[rVV10] BN [P-6m2, hexagonal], 2D form, N = 4 layers (remark: doubtful): electron affinity = 1.6 eV [experimental value: BN (cubic, F-43m): electron affinity = -0.3 eV]
[PET-MAD-S 1.6 (machine-learned potential)] GaZrSrSb(010) [Amm2, orthorhombic], 4.2 Å thin film: surface energy = 1.2 J/m²
[PBE] Li2MnV3O8 [R3], neutral Li vacancy (6-fold site), 28-atom cell: mean outward shift of the defect site's first shell of neighbours = 0.071 Å, largest shift of a host atom = 0.186 Å
[HSE06] ZnK4P2(11-20) [R-3m, rhombohedral], 11.3 Å thin film: calculated band gap = 1.1 eV
[MACE-MPA-0+D3(BJ) (machine-learned potential)] GaGeTe [R-3m, rhombohedral], 2D form, 1-layer: cleavage energy = 0.2 J/m²
[PBEsol] RbF(001) [Fm-3m, cubic], 8.2 Å thin film (remark: doubtful: it includes the strain energy of another functional's geometry): surface energy = 0.2 J/m²
[PBE] delafossite AgRhO2 [R-3m], (11-20) surface, 6.2 Å film: electron affinity = 4.3 eV
[PBEsol] rock-salt CaSe [Fm-3m], (110) surface, 6.2 Å film: calculated band gap = 1.2 eV [experimental value: bulk CaSe (NaCl structure, Fm-3m): band gap = 3.85 eV (2 K, indirect, X-Gamma)]
[SevenNet-0 (machine-learned potential)] ordered Hf0.5Zr0.5W2 [F-43m, cubic]: volume = 19 Å³ per atom
[rSCAN] InBr, 2D form: ionization potential = 5.2 eV
[PBE] ordered Sn0.25Si0.75 [R3m, rhombohedral]: lattice constant a = 4.071 Å, lattice constant c = 20.05 Å
[PBE] ordered Sc0.5In0.5N(110) [P4/mmm, tetragonal], 6.8 Å thin film (remark: doubtful: it includes the strain energy of another functional's geometry): surface energy = 0.8 J/m²
[PBE+D3(BJ)] ordered Mo0.25W0.75Se3 [P4, tetragonal]: formation energy = 0.0 eV per atom
[PBE] GaSc3N4 [P4/mmm], Si substituting for N (next to 6 Sc), 12.5% Si: lattice constant a = 3.386 Å, lattice constant c = 8.853 Å, mean distance from the doped site to its 6 nearest neighbours = 2.448 Å, change in volume per atom = 13.95 %
[PBE] Ag, zinc on a lattice site, site fraction 1/27 (remark: doubtful): substitution energy = -0.3 eV
[PET-MAD-S 1.6 (machine-learned potential)] MoSi2C3 [P3m1], B substituting for C (site 1 of 6), 1 in 24: substitution energy = 0.6 eV
[PBEsol] ordered Hf0.5Zr0.5GeO4 [I-4, tetragonal], neutral oxygen monovacancy (site 2 of 2), relative to the pure elements, supercell of 24 atoms (remark: doubtful: it includes the strain energy of another functional's geometry): formation energy = 3.9 eV
[optB86b-vdW] 1T-HfS2 [P-3m1, trigonal], 2D form, N = 2 layers: ionization potential = 6.5 eV
[PBE+D3(BJ)] VSe2 [P-3m1, trigonal] (remark: not the ground state): density of states within about 0.2 eV of the Fermi level = 0.662 states/eV per atom, mean Fermi velocity = 3.294 10⁵ m/s, spin polarisation near the Fermi level = -0.73 %, largest spin moment on one atom = 0.445 μB
[HSEsol] GeSb2Se2Te2 [R3m, rhombohedral]: calculated widest gap near the Fermi level = 0.255 eV, calculated gap between filled and empty levels = 0.255 eV
[PBE+D3(BJ)] 1T-VTe2 [P-3m1], sheet, 1 layer: net magnetic moment = 0.2 μB per atom
[PBE] NiPtGeSi(010) [Pmc21, orthorhombic], 17.7 Å thin film (remark: doubtful: it includes the strain energy of another functional's geometry): surface energy = 1.7 J/m²
[PET-OMat-S (machine-learned potential)] HfGeSn4N8 [Pm]: formation energy = -0.1 eV per atom
[LDA] Fe3Ga, (111) film, about 8 Å thick, with Ni for the outermost Fe: work function = 4.8 eV
[rSCAN] ordered Na0.5Li0.5Si2N3 [Cm, monoclinic] (remark: doubtful: it includes the strain energy of another functional's geometry): energy of mixing from NaSi2N3 and LiSi2N3 in the Cmc21 structure = 12.05 meV/atom
[PBE] hexagonal Pd2Ge [P-62m], (10-10) surface, 11.6 Å film: work function = 4.5 eV
[PBEsol] PdNiSi [P3m1], (11-20) surface, 7.9 Å film: surface energy = 1.6 J/m²
[r2SCAN] Hf4CN2 [I4/mmm, tetragonal], oxygen-on-nitrogen substitution, site fraction 1/10: substitution energy = -1.5 eV
[r2SCAN+D3(BJ)] BiSb3Se4Te2 [Pm, monoclinic]: mean spacing of the layers = 9.898 Å
[PBEsol] FeB4 [Pnnm], (010) surface, 13.2 Å film: mean distance to the nearest neighbour = 1.745 Å, distance between the film's outermost nuclei = 12.60 Å, shortest distance between two atoms = 1.636 Å
[PBEsol] ordered Ge0.5SiSn0.5C [P3m1, trigonal], neutral carbon-on-germanium antisite, calculated in a cell of 24 atoms: density of states within about 0.4 eV of the Fermi level = 0.133 states/eV per atom
[PBEsol] zinc-blende SnC [F-43m], B substituting for C, 12.5% B: lattice constant a = 5.063 Å, mean distance from the doped site to its 4 nearest neighbours = 2.202 Å, change in volume per atom = 1.801 %